Computed values

the reaction RuCl2(CO)3* → RuCl(CO)3* + Cl* on Ru/Si-terminated CsCl-type RuSi(110) precovered with 3.1 N(CH3)2 per nm², 0.97 nm² cell by r²SCAN+rVV10//rev-vdW-DF2 (remark: the same calculation in rev-vdW-DF2 missed its lab check on clean surfaces' barriers; the barrier may be too high, as the path starts above the reactants' lowest state; the surface itself rearranges) → transition-state energy relative to the gas-phase reactant -2.15 eV, transition-state energy relative to that on the clean surface, both referenced to the gas phase 0.95 eV
reaction Mo((CH3)3CN)2(N(CH3)2)2* → Mo((CH3)3CN)2(CH3NCH2)(N(CH3)2)* + H* on Mo(110) precovered with 4.6 CO per nm², surface cell area 1.75 nm² by RPBE//rev-vdW-DF2 (remark: any barrier to entering the layer is left out) → transition-state energy relative to the gas-phase reactant 0.33 eV
surface reaction IrF6(ads) → IrF5(ads) + F(ads) on IrAl(110) (Al/Ir termination, Al precoverage 3.9 nm⁻²), surface cell area 1.02 nm² by optB88-vdW//rev-vdW-DF2 (remark: the same calculation in rev-vdW-DF2 missed its lab check on clean surfaces' barriers; only an estimate, as no saddle converged; the top lies below the separated reactants or products) → transition-state energy relative to the gas-phase reactant -8.22 eV
bond cleavage in HCHO* yielding CH2* and O* on the (111) facet of Rh after preadsorption of 1.9 C5H4Et per nm², surface cell area 1.57 nm² by rev-vdW-DF2 (remark: this method missed its lab check on clean surfaces' barriers; any barrier to entering the layer is left out) → transition-state energy relative to the gas-phase reactant 0.01 eV
AlCl3(a) → AlCl2(a) + Cl(a) on Al-terminated RuAl(100) predosed to a coverage of 13.0 F atoms/nm², surface cell area 1.07 nm² by r²SCAN+rVV10//rev-vdW-DF2 (remark: the same calculation in rev-vdW-DF2 missed its lab check on clean surfaces' barriers; the barrier may be too high, as the path starts above the reactants' lowest state; the saddle has no imaginary mode on a rigid slab; the surface itself rearranges; the layer rearranges into a higher form than its reference, and a lower one may exist; any barrier to entering the layer is left out) → transition-state energy relative to the gas-phase reactant -1.54 eV
cleavage of SiH2I2* into SiHI2* + H* on a CoSi2(111) slab terminated by Si and pre-covered by 6.3 CH2CHCH2 per nm², surface cell area 1.12 nm² by RPBE//rev-vdW-DF2 (remark: the surface itself rearranges; the layer rearranges into a higher form than its reference, and a lower one may exist; the search may have missed a lower arrangement of the layer; the barrier may be too low, as DFT didn't follow the whole path) → transition-state energy relative to the gas-phase reactant 2.95 eV
the reaction Ti(CH3)Cl3* → TiCl3* + CH3* on Si/Ti-terminated Ti5Si3(0001) by optB88-vdW//rev-vdW-DF2 (remark: the same calculation in rev-vdW-DF2 missed its lab check; a stray imaginary mode, so a lower structure may lie near; the program warned about an electronic state; it probably has a faster way to split) → transition-state energy relative to the gas-phase reactant -2.58 eV
reaction Ru(CH2CHCHCH2)(PhEt)* → Ru(CH2CHCCH2)(PhEt)* + H* on Ru(10-15) precovered with 11.8 H per nm², 1.69 nm² cell, PhEt: ethylbenzene by rev-vdW-DF2 (remark: this method missed its lab check on clean surfaces' barriers) → transition-state energy relative to the gas-phase reactant -2.27 eV
reaction Ti(N(CH3)2)2Cl2* → Ti(N(CH3)2)Cl2* + N(CH3)2* on Si-terminated C54-TiSi2(111) precovered with 5.1 I per nm², surface cell area 1.36 nm² by RPBE//rev-vdW-DF2 (remark: the surface itself rearranges; any barrier to entering the layer is left out; only an estimate, as no saddle converged) → transition-state energy relative to the gas-phase reactant 2.37 eV
reaction Si2Cl6* → 2 SiCl3* on Co/Si-terminated CoSi(100) precovered with 1.3 iPr-amd per nm², 1.56 nm² cell, iPr-amd: N,N'-diisopropylacetamidinate by RPBE//rev-vdW-DF2 (remark: only an estimate, as no saddle converged) → transition-state energy relative to the gas-phase reactant 2.58 eV
reaction Ni(Me-amd)2* → Ni(CH3NC(CH3)NCH2)(Me-amd)* + H* on Ni/Si-terminated NiSi(111) precovered with 2.6 N(CH3)2 per nm², 1.54 nm² cell, Me-amd: N,N'-dimethylacetamidinate by optB88-vdW//rev-vdW-DF2 (remark: the same calculation in rev-vdW-DF2 missed its lab check on clean surfaces' barriers; the surface itself rearranges; the layer rearranges into a higher form than its reference, and a lower one may exist; only an estimate, as no saddle converged) → transition-state energy relative to the gas-phase reactant -1.89 eV, transition-state energy relative to that on the clean surface, both referenced to the gas phase 1.65 eV
MoCl5(ads) → MoCl4(ads) + Cl(ads) on MoSi2(112) (tetragonal, Si termination, I precoverage 5.6 nm⁻²), surface cell area 1.24 nm² by optB88-vdW//rev-vdW-DF2 (remark: the same calculation in rev-vdW-DF2 missed its lab check on clean surfaces' barriers; the surface itself rearranges; the layer rearranges into a higher form than its reference, and a lower one may exist; the search may have missed a lower arrangement of the layer; any barrier to entering the layer is left out) → transition-state energy relative to the gas-phase reactant -1.01 eV
reaction Cu(hfac)2* → Cu(CF3C(O)CC(CF3)O)(hfac)* + H* on Al-terminated θ-CuAl2(001) precovered with 10.9 H per nm², 1.83 nm² cell, hfac: hexafluoroacetylacetonate by optB88-vdW//rev-vdW-DF2 (remark: the same calculation in rev-vdW-DF2 missed its lab check on clean surfaces' barriers; the barrier may be too high, as the path starts above the reactants' lowest state; the surface itself rearranges; the layer rearranges into a higher form than its reference, and a lower one may exist; a lower path, on which other bonds change too, may exist; further bonds break past the saddle) → transition-state energy relative to the gas-phase reactant -1.68 eV, transition-state energy relative to that on the clean surface, both referenced to the gas phase 2.78 eV
surface reaction H2O2* → OOH* + H* over Ir(111) in the presence of 3.1 adsorbed acac groups per nm², 1.61 nm² cell, acac: acetylacetonate by r²SCAN+rVV10//rev-vdW-DF2 (remark: the same calculation in rev-vdW-DF2 missed its lab check on clean surfaces' barriers; the layer has a lower arrangement that the search missed; the search may have missed a lower arrangement of the layer; any barrier to entering the layer is left out) → transition-state energy relative to the gas-phase reactant -0.14 eV
Ni(iPr-amd)2* → Ni(CH3CH(CH3)NC(CH3)NC(CH3)CH3)(iPr-amd)* + H* on Al/Ni-terminated NiAl(110) precovered with 1.8 CH3CH(CH2)CH3 per nm², 1.64 nm² cell, iPr-amd: N,N'-diisopropylacetamidinate by rev-vdW-DF2 (remark: this method missed its lab check on clean surfaces' barriers; any barrier to entering the layer is left out) → transition-state energy relative to the gas-phase reactant -0.53 eV
reaction Si2Cl6* → 2 SiCl3* on Si-terminated PtSi(011) (axes b < a < c) precovered with 5.7 Cl per nm², surface cell area 1.58 nm² by RPBE//rev-vdW-DF2 (remark: the layer rearranges into a higher form than its reference, and a lower one may exist; a lower path, on which other bonds change too, may exist) → transition-state energy relative to the gas-phase reactant 6.55 eV
the reaction SiH4* → SiH3* + H* on Si-terminated tetragonal WSi2(112) precovered with 14.5 O per nm², 1.24 nm² cell by rev-vdW-DF2 (remark: this method missed its lab check on clean surfaces' barriers; the layer has a lower arrangement that the search missed; the barrier may be too high, as the path starts above the reactants' lowest state; the surface itself rearranges; the layer rearranges into a higher form than its reference, and a lower one may exist; may include a further rebuilding of the surface) → transition-state energy relative to the gas-phase reactant 1.82 eV
surface reaction CF2O_ads → CF2_ads + O_ads on single-crystal Pt(111) by RPBE//rev-vdW-DF2 → transition-state energy relative to the gas-phase reactant 2.10 eV
the reaction SiH3N(CH3)2* → SiH2N(CH3)2* + H* on Si-terminated TaSi2(10-12) precovered with 6.5 I per nm², 1.53 nm² cell by RPBE//rev-vdW-DF2 (remark: the surface itself rearranges; the search may have missed a lower arrangement of the layer) → transition-state energy relative to the gas-phase reactant 3.30 eV
reaction NiCp(NO)* → Ni(NO)* + (Cp)* on Si-terminated NiSi2(111) precovered with 5.2 I per nm², surface cell area 1.15 nm² by r²SCAN+rVV10//rev-vdW-DF2 (remark: the same calculation in rev-vdW-DF2 missed its lab check on clean surfaces' barriers) → transition-state energy relative to the gas-phase reactant -0.17 eV
the reaction SiBr2I2* → SiBrI2* + Br* on Si-terminated HfSi(210) (axes b < c < a) by RPBE//rev-vdW-DF2 (remark: it probably has a faster way to split) → transition-state energy relative to the gas-phase reactant -1.06 eV
H2O* dissociation to OH* and H* on the Al/Rh-terminated RhAl(110) surface at a preadsorbed AlCl coverage of 3.0 nm⁻², surface cell area 1.01 nm² by r²SCAN+rVV10//rev-vdW-DF2 (remark: the same calculation in rev-vdW-DF2 missed its lab check on clean surfaces' barriers; the search may have missed a lower arrangement of the layer; any barrier to entering the layer is left out) → transition-state energy relative to the gas-phase reactant -0.14 eV
Ta(CH3)3Cl2(a) → Ta(CH3)3Cl(a) + Cl(a) on Al-terminated Al3Ta(110) predosed to a coverage of 17.2 H atoms/nm², surface cell area 1.4 nm² by optB88-vdW//rev-vdW-DF2 (remark: the same calculation in rev-vdW-DF2 missed its lab check on clean surfaces' barriers; the barrier may be too high, as the path starts above the reactants' lowest state; the surface itself rearranges; the layer rearranges into a higher form than its reference, and a lower one may exist; the search may have missed a lower arrangement of the layer; may include a further rebuilding of the surface; any barrier to entering the layer is left out) → transition-state energy relative to the gas-phase reactant 0.03 eV
Si2H6(ads) → 2 SiH3(ads) on Mo3Si(110) (Si-terminated) with a preadsorbed I coverage of 5.9 nm⁻², surface cell area 1.35 nm² by rev-vdW-DF2 (remark: this method missed its lab check on clean surfaces' barriers; the layer rearranges into a higher form than its reference, and a lower one may exist) → transition-state energy relative to the gas-phase reactant 1.46 eV